Calculated properties

1. trimethylindium on clean Ni(100), coverage 1.04 per nm², reacted: split into InCH3 (on Ni) and 2 × CH3 (on Ni), 2 In-C bonds opened: rev-vdW-DF2 (remark: the same calculation in r2SCAN+rVV10 missed its lab check; other products may be lower) reaction energy for chemisorption from the gas, with reaction at the surface (negative = exothermic) -2.94 eV
2. a free-standing (101) film of 4 cation layers cut from polar orthorhombic (Pca21) HfO2, polar axis c, bare: r²SCAN on r²SCAN+rVV10 geometries (remark: not checked against measurements; it may have no barrier to the lower form; only metastable) vacuum level step across the film (positive-polarization side minus negative-polarization side) -1.14 eV
3. amorphous indium gallium oxide with an atomic In:Ga ratio of 2:1, O atom (of a hydroxyl; neighbours In at 2.11 Å (which has 5 O), In at 2.25 Å (5 O), In at 2.31 Å (6 O); H at 0.989 Å; 0.99 Å from the defect) at interstitial H (charge +1; as a hydroxyl; nearest metals In at 2.5 Å, In at 2.6 Å, Ga at 2.6 Å, In at 2.6 Å and In at 2.7 Å): r²SCAN with half a core hole (remark: such values missed their lab check; a learned potential made the glass) O K-edge absorption onset shift relative to the same atom without the defect 2.16 eV, shift in the center of gravity of the O K-edge absorption relative to the same atom without the defect 1.25 eV
4. θ-Al$_2$O$_3$ (space group No. 12), substitutional silicon impurity at the aluminum site, Al site in a shell of 4 O, mean radius 1.77 Å, charge states 0 and -1 with net moments of 1 μB and 0 μB respectively: r2SCAN (remark: one charge is never the lowest (negative U); such energies were too low in their lab check) vertical photoionization energy for electron emission from charge state -1 2.07 eV, vertical PL energy, valence band hole captured by the defect at q = -1 3.50 eV
5. W(110) + 0.9 F nm⁻² (terrace), etch step *WOF + *F → WOF2(g) (the W is an adatom, and takes F from the terrace), surface area of 1.13 nm² per cell: rev-vdW-DF2//r²SCAN+rVV10 (remark: not checked against measurements; a higher saddle may lie on the way) forward activation energy 0.49 eV, reverse reaction barrier with the products still adsorbed 0.16 eV
6. the aqueous conversion of [In(C3H4N2)2(OH)(H2O)3]²⁺ (octahedral, singlet, ligand bound by 2 ring N, protonated at ring N ×2) to [In(C3H4N2)2(OH)(H2O)4]²⁺ (pentagonal bipyramidal, singlet, ligand bound by 2 ring N, protonated at ring N ×2), balanced by liquid water; ligand, in any protonation state: imidazole: ωB97M-V/SMD//B3LYP-D4 with no outer waters (remark: not checked against measurements) ΔG°(25 °C) 23.5 kJ/mol
7. amorphous Ga-Zn oxide (Ga:Zn = 1:5), O atom (bonded to 4 Zn; 3.68 Å from the defect) at interstitial H (charge -1; as a hydroxyl; nearest metals Zn at 2.3 Å, Zn at 2.3 Å, Zn at 2.4 Å, Zn at 2.4 Å and Zn at 2.5 Å): r2SCAN (remark: such values missed their lab check; a learned potential made the glass; it may ionize in a larger cell; metals trap two of the electrons, and in HSE06 such forms are almost never as stable as charge +1; includes a lasting rearrangement of the glass; the sign means little, as η is near 1) ¹⁷O quadrupole coupling constant (C_Q) 1.81 MHz, quadrupole asymmetry parameter η 0.95
8. reaction Rh(hfac)(CO)2* + O* → Rh(CF3C(O)CC(CF3)O)(CO)2* + OH* on Rh(100), hfac: hexafluoroacetylacetonate: RPBE//rev-vdW-DF2 (remark: this method puts whole depositions too far uphill) Δ$_r$E for separately adsorbed species 0.11 eV
9. amorphous indium zinc oxide with an atomic In:Zn ratio of 2:1, O atom (bonded to 3 In; 3.39 Å from the defect) at an O vacancy holding one H (charge +1; as H on metal; the missing O was bonded to 4 In; nearest metals In at 1.9 Å, In at 2.4 Å, In at 2.4 Å, In at 2.8 Å and Zn at 3.5 Å): r2SCAN (remark: such values missed their lab check; a learned potential made the glass) ¹⁷O quadrupole coupling constant (C_Q) 5.42 MHz, quadrupole asymmetry parameter η 0.41
10. elementary step CoH(PF$_3$)* → CoH* + PF$_3$* on CoSi$_2$(110) with mixed Co/Si termination: harmonic transition-state theory on rev-vdW-DF2 (remark: this method missed its lab check on barriers) log10 of the forward rate constant in s⁻¹ at 200 °C 8.7, log10 of the forward rate constant in s⁻¹ at 300 °C 9.4, log10 of the forward rate constant in s⁻¹ at 400 °C 9.9, log10 k$_b$ (s⁻¹ per site, unit coverages) at 300 °C 2.9
11. amorphous indium gallium zinc oxide with an atomic ratio of In:Ga:Zn = 10:1:1, Zn atom (bonded to 5 O; 2.63 Å from the defect) at an O vacancy holding one H (charge -1; as H on metal; the missing O was bonded to 4 In; nearest metals In at 2.0 Å, In at 2.4 Å, Zn at 2.6 Å, In at 2.8 Å and In at 2.8 Å): LAK on r²SCAN geometries (remark: such values missed their lab check; a learned potential made the glass; it may ionize in a larger cell; metals trap two of the electrons, and in HSE06 such forms are almost never as stable as charge +1; includes a lasting rearrangement of the glass) zinc-67 quadrupolar coupling C_Q 16.4 MHz
12. monoclinic As$_2$Se$_3$ (space group No. 14), substitutional silver impurity at the arsenic site, 4e position, CN = 3 (Se), average neighbour distance 2.42 Å: G0W0 from r²SCAN + r²SCAN+rVV10 relaxation energies (remark: less sure for a partly filled d or f shell; not converged with the cell's size; not checked against measurements) (2+/0) transition level above the valence band 0.57 eV
13. ordered Hf$_{0.5}$Zr$_{0.5}$O$_2$ (space group No. 4), substitutional sodium impurity at the zirconium site, ordered alloy: r²SCAN with HSE06 band edges (remark: the host's gap may be too narrow; the carriers probably lie mostly on the host's atoms) (+/−) transition level above the valence band 1.11 eV, (+/−) transition level below the conduction band 4.60 eV
14. PSG with a 1:8 P:Si atomic ratio (modeled as Si$_{32}$P$_4$O$_{74}$), reaction P-O + H2S → P-SH + H-O of one molecule with one P-O bond, scission of a representative 1.58 Å bond, with 4 O around the attacked phosphorus and 2 P subtending 132° at the leaving oxygen: rev-vdW-DF2 on r²SCAN+rVV10 geometries (remark: not checked against measurements; the glass is a bond-switching model) pre-reactive complex energy relative to the separated reactants (free molecule and empty glass) 0.46 eV
15. H-covered AlN(000$\bar{1}$), reaction AlCH3(g) + H* → AlH(CH3)* (insertion in a surface bond) at a surface N atom, H atop 3 of 4 outermost atoms, 1.00 nm² lateral cell: r²SCAN+rVV10 post-reaction bond distance R(Al-N) of the newly formed bond 2.00 Å, post-reaction bond distance R(Al-H) of the newly formed bond 1.62 Å
16. non-crystalline silicon oxycarbide containing 9 atom % C but no H (simulation cell Si$_{42}$C$_{10}$O$_{64}$), reaction Si-C + CH3OH → Si-OCH3 + H-C of one molecule with one Si-C bond, for cleavage of one typical Si–C bond of length 1.95 Å, Si center bound to 2 O and 2 C, departing C bound to 4 Si, angles at C of 96°, 103° and 127° to the bond: r²SCAN+rVV10 (remark: barely checked against measurements; the glass is a bond-switching model; probably about 0.2 eV too low, to judge by coupled cluster on molecules) E$_{TS}$ (vs. free gas + empty glass) 1.80 eV, transition-state energy above the molecule's lowest state beside the bond 2.46 eV
17. reaction SiHCl$_3$* → SiCl$_3$* + H* on Si-terminated IrSi(011) (axes b < a < c) precovered with 5.1 F per nm², in-plane cell area 1.57 nm²: harmonic transition-state theory on rev-vdW-DF2 (remark: this method missed its lab check on clean surfaces' barriers; any barrier to entering the layer is left out; may be too fast, as any rise to the separated fragments isn't counted) log10 of the reactive sticking probability at 300 °C, assuming no blocking by the layer -3.4
18. one HF molecule on free-standing monolayer h-BN with a 16-atom hole (four rings, fused as in pyrene) whose 10 rim atoms each carry one H, the relaxed defect's two sides differ, and one is called the upper: rev-vdW-DF2 on r²SCAN+rVV10 geometries (remark: r2SCAN+rVV10 missed its lab check on the few such cases measured) adsorption energy (in its physisorption well on the way out below, negative if bound) -0.295 eV, adsorption energy (in its physisorption well on the upper side on the way in, negative if bound) -0.238 eV
19. amorphous indium gallium zinc oxide with an atomic ratio of In:Ga:Zn = 4:1:1, O atom (bonded to 2 In and 1 Zn; to 3 In and 1 Zn without the defect; 1.96 Å from the defect) at interstitial H (charge +1; as a hydroxyl; nearest metals Zn at 2.3 Å, Ga at 2.5 Å, In at 2.6 Å, In at 3.4 Å and In at 3.4 Å): r2SCAN (remark: not checked against measurements; a learned potential made the glass; includes a lasting rearrangement of the glass; without the cell's charged background, about 0.2 eV higher per unit of positive charge; with the core hole its sign may differ) O 1s XPS binding energy shift (initial-state approximation) referenced to the mean of all O sites in the defect-free film -0.11 eV, initial-state ΔBE(O 1s) vs. the same atom without the defect -0.73 eV
20. Ta$_2$AlC (space group No. 194), osmium interstitial: r2SCAN (remark: not checked against measurements) solution energy of Os relative to bulk Os 1.64 eV
21. amorphous In-Zn oxide (In:Zn = 5:1), In atom (bonded to 5 O at 2.07 to 2.45 Å), defect-free, quenched sample 3: LAK on r²SCAN geometries (remark: such values missed their lab check, which had only other elements; a learned potential made the glass) ¹¹⁵In NQCC (C_Q) -218 MHz
22. bixbyite In$_2$O$_3$, substitutional calcium impurity at the indium site, In site in a shell of 6 O, mean radius 2.18 Å, charge states +1 and 0 with net moments of 2 μB and 1 μB respectively: HISS (remark: the same atoms are lower as another defect) generalised configuration coordinate offset ΔQ between the +1 and 0 charge states 3.56 amu^½ Å, largest atomic displacement between the +1 and 0 charge states 0.29 Å
23. rhodium at the coincidence interface joining Cu(111) to bcc Ta(110), solute on the most compressed Cu site, 1 solute per 0.78 nm², 14:10 surface-cell match, 10.2° rotation, Ta strained 3.1% and -2.7%: r2SCAN (remark: not checked against measurements; an idealized interface, with no sites tried inside the Ta) energy of the segregated solute minus that of the solute on a substitutional site in bulk Cu 0.11 eV
24. an O vacancy with added 2 H near the interface of amorphous Hf0.5Zr0.5O2 on amorphous SiO2, 1.2 Å into the amorphous Hf0.5Zr0.5O2 from interface 1: TASK (remark: one site in one model; shallow levels aren't counted; the passivant doesn't stay bonded at the defect; a nearby site is lower; a lower state of another sort isn't counted; its depth differs with its charge) stable charge state at the VBM of amorphous Hf$_{0.5}$Zr$_{0.5}$O$_2$ 4 e, most stable charge state when E$_F$ lies at the CBM of a-Hf$_{0.5}$Zr$_{0.5}$O$_2$ 2 e
25. luzonite Ga$_{0.75}$Al$_{0.25}$As (space group No. 215), substitutional gold impurity at the aluminum site, ordered alloy: DD-RSH-CAM (remark: not converged with the cell's size; spin-orbit coupling matters here, and is left out; less sure for a partly filled d or f shell; a lower state may be missing) (0/−) acceptor level above the valence band 0.48 eV, (0/−) acceptor level below the conduction band 1.41 eV
26. intermediate in the aqueous oxidation of the Si-Si bond of Si(OH)-Si at a corner of a ten-atom cage cut from silicon and capped with H, as on a (111) face (a cluster model of silicon) by peracetic acid with HF, 3 further explicit waters, etchant at 1 mol/L, its parts already together, multistep oxidation; at this point: adduct: B3LYP-D4/C-PCM interatomic distance r(Si-Si) for the bond to the departing group 2.465 Å
27. glassy Zn$_2$SiO$_4$, reaction Si-O + NH3 → Si-NH2 + H-O of one molecule with one Si-O bond, one bond selected for low product energy, r = 1.65 Å, CN(attacked Si) = 4 O, CN(leaving O) = 1 Si + 2 Zn, angles to the bond at the leaving atom 119° and 123°: r²SCAN+rVV10 (remark: this method missed its lab check on reaction energies; a learned potential made the glass; other bonds change too; the search is unsure in glasses with a metal) reaction energy ΔE referenced to the isolated molecule and the bare glass, negative if favorable -0.41 eV
28. amorphous In-Ga-Zn oxide (In:Ga:Zn = 2:1:1), Ga atom (bonded to 4 O; to 5 O without the defect; 2.66 Å from the defect) at an O vacancy holding two H (charge +2; as one H on metal and a hydroxyl; the missing O was bonded to 1 In, 2 Ga and 1 Zn; nearest metals Ga at 1.7 Å, Zn at 2.0 Å, In at 2.2 Å, Ga at 2.9 Å and In at 3.8 Å): LAK on r²SCAN geometries (remark: such values missed their lab check; a learned potential made the glass) ⁷¹Ga quadrupole coupling constant (C_Q) -28.8 MHz
29. H2O adsorbed on Ru(10-15) precovered with 1.8 (EtCp) per nm², 1.69 nm² cell: r²SCAN+rVV10//rev-vdW-DF2 (remark: the same calculation in rev-vdW-DF2 missed its lab check on clean surfaces) ΔE$_{ads}$ (negative for stable adsorption) -0.85 eV
30. CH$_3$CH(CH$_2$)CH$_3$ transfer from adsorbed Al(CH$_3$CH(CH$_2$)CH$_3$)(Cp) to the Al/Ru-terminated RuAl(110) surface leaving adsorbed Al(Cp): harmonic transition-state theory on r²SCAN+rVV10//rev-vdW-DF2 (remark: the same calculation in rev-vdW-DF2 missed its lab check on barriers; an adsorbate's ring lies on the surface, and has nearly left its metal; the barrier may be far too high, as the top wasn't joined to the reactant; no saddle, as the path falls straight to the products; the slab's lower magnetic state isn't used) log10 of the forward rate constant in s⁻¹ at 200 °C 5.5, log10 of the forward rate constant in s⁻¹ at 300 °C 6.8, log10 of the forward rate constant in s⁻¹ at 400 °C 7.7, log10 k$_b$ (s⁻¹ per site, unit coverages) at 300 °C 6.8
31. Mn adatom on Pd(100): transition-state theory on PBEsol (remark: the same calculation in r2SCAN+rVV10 missed its lab check on barriers) adatom hop rate per path along the easy diffusion direction at 25 °C 0.020 s⁻¹, adatom hop rate per path along the easy diffusion direction at 100 °C 15 s⁻¹, adatom hop rate per path along the easy diffusion direction at 250 °C 28000 s⁻¹, adatom hop rate per path along the easy diffusion direction at 400 °C 1.8e+06 s⁻¹
32. reaction Si$_3$H$_8$* → SiH$_3$SiHSiH$_3$* + H* on Si-terminated NiSi$_2$(111) precovered with 7.8 CO per nm², in-plane cell area 1.15 nm²: harmonic transition-state theory on rev-vdW-DF2 (remark: this method missed its lab check on clean surfaces' barriers; the layer has a lower arrangement that the search missed; counts from the reactant's rearranged layer; the top may be too high, as its layer is in a higher form than the reactant's; the layer is metastable) log10 of the reactive sticking probability at 300 °C, assuming no blocking by the layer -5.1